Calculated properties

Task: estimate the PBEsol result for HfO2: polar orthorhombic HfO2 with 1 N, 1 Zr and 1 H added, and 1 Hf and 1 O removed, structure c3066c.
Answer: energy relative to the starting structure 0.03 eV

Task: estimate the HSE result for RhS3Tm (R-3) (remark: 4f levels left out).
Answer: computed energy band gap 1.7 eV